First-principles data

When holes in ordered Ga$_{0.5}$Al$_{0.5}$N in Pmc2$_1$ is calculated with HSE06 + spin-orbit coupling, the Seebeck coefficient at 900 K and a carrier concentration of 1e+18 cm⁻³ is 794 uV/K, the Seebeck coefficient at 900 K and a carrier concentration of 1e+19 cm⁻³ is 596 uV/K, the Seebeck coefficient at 900 K and a carrier concentration of 1e+20 cm⁻³ is 399 uV/K and the Seebeck coefficient at 900 K and a carrier concentration of 1e+21 cm⁻³ is 210 uV/K. We ran r2SCAN + spin-orbit coupling on electrons in 2H-SnS2 in P-3m1 and found that its Seebeck coefficient at 900 K and a carrier concentration of 1e+18 cm⁻³ is -707 uV/K, its Seebeck coefficient at 900 K and a carrier concentration of 1e+19 cm⁻³ is -509 uV/K, its Seebeck coefficient at 900 K and a carrier concentration of 1e+20 cm⁻³ is -312 uV/K and its Seebeck coefficient at 900 K and a carrier concentration of 1e+21 cm⁻³ is -130 uV/K. We ran HSE06 + spin-orbit coupling on holes in tetragonal Na$_3$PS$_4$ and found that its Seebeck coefficient at 900 K and a carrier concentration of 1e+18 cm⁻³ is 753 uV/K, its Seebeck coefficient at 900 K and a carrier concentration of 1e+19 cm⁻³ is 555 uV/K, its Seebeck coefficient at 900 K and a carrier concentration of 1e+20 cm⁻³ is 358 uV/K and its Seebeck coefficient at 900 K and a carrier concentration of 1e+21 cm⁻³ is 168 uV/K. When electrons in V2O5 in C2/m is calculated with HSE06 + spin-orbit coupling, the Seebeck coefficient at 900 K and a carrier concentration of 1e+18 cm⁻³ is -775 uV/K, the Seebeck coefficient at 900 K and a carrier concentration of 1e+19 cm⁻³ is -576 uV/K, the Seebeck coefficient at 900 K and a carrier concentration of 1e+20 cm⁻³ is -379 uV/K and the Seebeck coefficient at 900 K and a carrier concentration of 1e+21 cm⁻³ is -185 uV/K.